{"compound": "Pt6Te3Se", "space_group": "R3", "method": "PBEsol", "remark": "doubtful", "density of electronic states g(E) within roughly 0.2 eV on either side of the Fermi level [states/eV per atom]": 0.317}
{"compound": "monoclinic indium sulphide", "space_group": "C2/m, no. 12", "system": "+3% biaxial strain in the (001) plane", "method": "PBEsol", "remark": "doubtful", "average high-frequency dielectric constant": 8.340, "polarization-averaged long-wavelength refractive index": 2.888, "measured": "In2S3 (β, I41/amd): electronic permittivity 6.5 (300 K, n-type); In2S3 (γ, P-3m1): refractive index 3.06 (300 K, As-doped)"}
{"compound": "Fe2P-type Pd2Ge", "system": "+3% biaxial strain in the (0001) plane", "method": "SOGGA11", "density of electronic states g(E) within roughly 0.2 eV on either side of the Fermi level [states/eV per atom]": 0.261, "E_strain [meV atom⁻¹]": 9.696, "half-trace of the in-plane stress tensor (compression negative) [GPa]": 2.481}
{"compound": "tetragonal In5GaSb6", "space_group": "P-4m2, no. 115", "method": "AM05", "remark": "doubtful: it includes the strain energy of another functional's geometry", "enthalpy of formation [eV/atom]": -0.09}